Computed values

We ran DFT (PBEsol) on ZrMoN2 (P-6m2) (+4.5% [1-100]/[11-20] shear strain) and found that its density of states within about 0.2 eV of the Fermi level is 0.527 states/eV per atom, its energy relative to the unstrained cell is 9.858 meV/atom and its shear stress is 6.487 GPa.
We ran DFT (PBE) on Mn6ZnInC2 (P4/mmm) and found that its density of states within about 0.2 eV of the Fermi level is 0.940 states/eV per atom, its spin polarisation near the Fermi level is -43.08 % and its largest spin moment on one atom is 1.865 μB.
We ran DFT (r2SCAN) on SrNaIn2 (Fm-3m) and found that its density of states within about 0.2 eV of the Fermi level is 0.449 states/eV per atom and its mean Fermi velocity is 9.018 10⁵ m/s.
When Ru (Fm-3m) is calculated with RPBE, the density of states within about 0.2 eV of the Fermi level is 1.136 states/eV per atom, the mean Fermi velocity is 6.552 10⁵ m/s, the shear modulus (Hill average) is 181.7 GPa, the Young's modulus (Hill average) is 450.4 GPa, the elastic constant C11 is 451.4 GPa and the elastic constant C12 is 207.1 GPa. Measurements on Ru (P63/mmc) find a Young's modulus of 410 GPa (293 K). Measurements on Ru (hcp, P63/mmc) find a shear modulus of 173 GPa (298 K, annealed).